{"compound": "clean molybdenum (110) surface", "system": "reaction MoCl5 → MoCl4* + Cl* at a full inhibitor layer of 1-hexyne (bound by BuCCH → C6H9* + ½ H2; 5.9 per nm²), less one molecule per cell,, 1.54 nm² cell", "method": "rev-vdW-DF2//r2SCAN+rVV10", "remark": "not checked against measurements; other bonds change too; the inhibitors move aside, over an unknown barrier", "reaction energy (from the separated reactants to the adsorbed products) [eV]": -1.90}
{"compound": "reaction Ru(CH2CHCHCH2)(PhEt)* → Ru(PhEt)* + CH2CHCHCH2* on Ru(0001)", "system": "PhEt: ethylbenzene", "method": "optB88-vdW//rev-vdW-DF2", "remark": "this method puts whole depositions too far uphill", "reaction energy (each species adsorbed separately) [eV]": -0.86}
{"compound": "amorphous SiO2 with 4.1 OH per nm², carrying the product of O-H* + Mo(PhEt)2 → O-Mo(PhEt)(PhEt·H)*", "system": "reaction Mo(PhEt)(PhEt·H)* + H2 → MoH(PhEt)(PhEt·H)* + H* (with that H on an atom that held the fragment), 1.45 nm² cell", "method": "r2SCAN+rVV10", "remark": "not checked against measurements; a product has no bond to the surface, and might desorb; a structure isn't fully relaxed; one patch of a glass that a learned potential made; other bonds change too; the precursor's own reaction is doubtful; the slab has a lower form", "reaction energy (from the separated reactants to the adsorbed products) [eV]": -0.13}
{"compound": "clean tungsten (110) surface", "system": "reaction [S]* + Mo(CO)6 → [S]Mo(CO)5* + CO at a full inhibitor layer of benzenethiol (bound by PhSH → C6H5* + S* + ½ H2; 2.0 per nm²), 1.48 nm² cell", "method": "r2SCAN+rVV10", "remark": "not checked against measurements", "reaction energy (from the separated reactants to the adsorbed products) [eV]": -1.49, "reaction energy (from the separated reactants to the separated products) [eV]": 0.32}
{"compound": "conversion of surface-bound IrCl₃ and AlH₂ into surface-bound AlH₂Cl and IrCl₂ on Ir(111)", "method": "rev-vdW-DF2", "remark": "this method puts whole depositions too far uphill; a bond is so stretched that an adsorbate may be little more than its pieces", "reaction energy (each species adsorbed separately) [eV]": -1.34}